Calculated properties

We ran HSE06 hybrid DFT on Cd3STe2 (Imm2, no. 44) and found that its calculated direct band gap is 1.406 eV.
When CoCu4Al2 (R-3m, no. 166) is calculated with AM05, the calculated band gap E_g is 0.00 eV.
When NiRh2Ti3 (P-3m1, no. 164) is calculated with PET-OMat-S (machine-learned potential), the lowest q = 0 optical phonon frequency ν_opt (minus sign if imaginary) is -122.8 cm-1.
When In2Se (C2/m) is calculated with PET-OMAD-S (machine-learned potential), the cell volume per atom is 26.1 Å³ per atom.